Simulation summary

SevenNet-l3i5 (machine-learned potential) gives Ru4Pt in P6_3/mmc a second-order elastic constant C44 of 69.53 GPa and a ν (Hill average) of 0.388.

PBEsol predicts that LN-type zinc tin trioxide has a second-order elastic constant C44 of 71.02 GPa, a ν (Hill average) of 0.317, an isotropic aggregate VP of 6.457 km s⁻¹, a S-wave velocity of the polycrystalline material of 3.345 km s⁻¹ and a Debye temperature derived from elastic moduli of 497.2 K.

HSE06 gives Nb2RhAl3 in P6_3/mmc a second-order elastic constant C44 of 108.2 GPa, a ν (Hill average) of 0.262, an isotropic aggregate VP of 6.826 km s⁻¹, a S-wave velocity of the polycrystalline material of 3.876 km s⁻¹ and a Debye temperature derived from elastic moduli of 517.0 K.

MACE-MPA-0 (machine-learned potential) gives Hf3Pt2Ag3 in P-62m a second-order elastic constant C44 of 43.64 GPa, a highest zone-center phonon frequency of the computed cell of 148.5 cm-1, a ν (Hill average) of 0.348, an isotropic aggregate VP of 3.554 km s⁻¹, a S-wave velocity of the polycrystalline material of 1.715 km s⁻¹ and a Debye temperature derived from elastic moduli of 214.1 K.

SevenNet-0 (machine-learned potential) gives ZrMn2B2 in I4/mmm a second-order elastic constant C44 of 102.6 GPa and a ν (Hill average) of 0.365.

MACE-MPA-0 (machine-learned potential) gives RbPtO6I in P312 a second-order elastic constant C44 of 11.87 GPa, a ν (Hill average) of 0.301, an isotropic aggregate VP of 3.634 km s⁻¹, a S-wave velocity of the polycrystalline material of 1.939 km s⁻¹ and a Debye temperature derived from elastic moduli of 249.6 K.

PET-OMat-S (machine-learned potential) predicts that Hf4AlC3 in P6_3/mmc has a second-order elastic constant C44 of 116.2 GPa and a ν (Hill average) of 0.207.

SevenNet-l3i5 (machine-learned potential) predicts that ScPd7Ge2 in I4/mmm has a second-order elastic constant C44 of 41.34 GPa, a ν (Hill average) of 0.372, an isotropic aggregate VP of 4.384 km s⁻¹, a S-wave velocity of the polycrystalline material of 1.977 km s⁻¹ and a Debye temperature derived from elastic moduli of 260.0 K.

PBEsol predicts that AgAuSn in F-43m has a second-order elastic constant C44 of 9.65 GPa, a ν (Hill average) of 0.463, an isotropic aggregate VP of 3.032 km s⁻¹, a S-wave velocity of the polycrystalline material of 0.794 km s⁻¹ and a Debye temperature derived from elastic moduli of 96.63 K.

PBEsol gives CdBe3Te4 in I-42m a second-order elastic constant C44 of 37.91 GPa, a ν (Hill average) of 0.267, an isotropic aggregate VP of 4.176 km s⁻¹, a S-wave velocity of the polycrystalline material of 2.355 km s⁻¹ and a Debye temperature derived from elastic moduli of 267.6 K.

PET-MAD-S 1.6 (machine-learned potential) gives ZnIn2SnSb4 in I-42m a second-order elastic constant C44 of 29.49 GPa, a ν (Hill average) of 0.282, an isotropic aggregate VP of 3.567 km s⁻¹, a S-wave velocity of the polycrystalline material of 1.965 km s⁻¹ and a Debye temperature derived from elastic moduli of 202.9 K.

Stillinger-Weber (force field) gives ordered Cd0.5Zn0.5S0.75Te0.25 in R3m a second-order elastic constant C44 of 26.21 GPa, a ν (Hill average) of 0.327, an isotropic aggregate VP of 5.068 km s⁻¹, a S-wave velocity of the polycrystalline material of 2.568 km s⁻¹ and a Debye temperature derived from elastic moduli of 296.9 K.

MACE-MPA-0 (machine-learned potential) predicts that Co3Ag2Cu3 in P3m1 has a second-order elastic constant C44 of 30.80 GPa and a ν (Hill average) of 0.343.

MACE-MPA-0 (machine-learned potential) predicts that Ti6In2O in P-3m1 (remark: doubtful: the cell is unstable against strain in DFT) has a second-order elastic constant C44 of 61.07 GPa, a ν (Hill average) of 0.299, an isotropic aggregate VP of 5.779 km s⁻¹, a S-wave velocity of the polycrystalline material of 3.092 km s⁻¹ and a Debye temperature derived from elastic moduli of 405.0 K.

PET-OMat-S (machine-learned potential) gives Ni8Sb in I4/mmm a second-order elastic constant C44 of 85.62 GPa, a ν (Hill average) of 0.347, an isotropic aggregate VP of 5.370 km s⁻¹, a S-wave velocity of the polycrystalline material of 2.597 km s⁻¹ and a Debye temperature derived from elastic moduli of 383.1 K.

PET-OMat-S (machine-learned potential) predicts that Rh3CoNi12 in P4/mmm has a second-order elastic constant C44 of 130.1 GPa and a ν (Hill average) of 0.300.

PET-OMat-S (machine-learned potential) gives NaGeSb in P63mc a second-order elastic constant C44 of 9.56 GPa, a ν (Hill average) of 0.269, an isotropic aggregate VP of 3.372 km s⁻¹, a S-wave velocity of the polycrystalline material of 1.895 km s⁻¹ and a Debye temperature derived from elastic moduli of 205.3 K.

PET-OMAD-S (machine-learned potential) gives VRh8 in I4/mmm a second-order elastic constant C44 of 201.7 GPa, a ν (Hill average) of 0.248, an isotropic aggregate VP of 6.390 km s⁻¹, a S-wave velocity of the polycrystalline material of 3.700 km s⁻¹ and a Debye temperature derived from elastic moduli of 515.4 K.

PET-OMat-S (machine-learned potential) gives TiTa4Mn5 in P4/mmm a second-order elastic constant C44 of 72.10 GPa, a ν (Hill average) of 0.306, an isotropic aggregate VP of 5.272 km s⁻¹, a S-wave velocity of the polycrystalline material of 2.789 km s⁻¹ and a Debye temperature derived from elastic moduli of 383.8 K.

PET-OMat-S (machine-learned potential) predicts that MoRu2Al in P4/mmm has a second-order elastic constant C44 of 148.9 GPa, a ν (Hill average) of 0.294, an isotropic aggregate VP of 6.404 km s⁻¹, a S-wave velocity of the polycrystalline material of 3.456 km s⁻¹ and a Debye temperature derived from elastic moduli of 474.9 K.

EAM (force field) gives CoPd2Ni in R3m a second-order elastic constant C44 of 51.14 GPa, a ν (Hill average) of 0.351, an isotropic aggregate VP of 4.902 km s⁻¹, a S-wave velocity of the polycrystalline material of 2.350 km s⁻¹ and a Debye temperature derived from elastic moduli of 333.1 K.

MACE-MPA-0 (machine-learned potential) predicts that MgLa2Y in C2/m has a second-order elastic constant C44 of 31.32 GPa, a ν (Hill average) of 0.236, an isotropic aggregate VP of 3.479 km s⁻¹, a S-wave velocity of the polycrystalline material of 2.044 km s⁻¹ and a Debye temperature derived from elastic moduli of 211.4 K.

MEAM (force field) predicts that Co5Pt4 in I4/mmm has a second-order elastic constant C44 of 117.7 GPa, a ν (Hill average) of 0.336, an isotropic aggregate VP of 4.794 km s⁻¹, a S-wave velocity of the polycrystalline material of 2.383 km s⁻¹ and a Debye temperature derived from elastic moduli of 336.3 K.

PET-MAD-S 1.6 (machine-learned potential) predicts that ZrPd2Au in I4/mmm has a second-order elastic constant C44 of 63.22 GPa, a ν (Hill average) of 0.334, an isotropic aggregate VP of 4.118 km s⁻¹, a S-wave velocity of the polycrystalline material of 2.057 km s⁻¹ and a Debye temperature derived from elastic moduli of 268.0 K.